Within WC, V2Cr2C3 (vanadium chromium carbide) (C2/m) (remark: doubtful: it includes the strain energy of another functional's geometry) is found to have an E_form of -0.4 eV/atom. C2CdN2Se2 (C2/m) (at 0.5 GPa) was studied in rVV10, where its mean atomic volume equals 20 Å³/atom.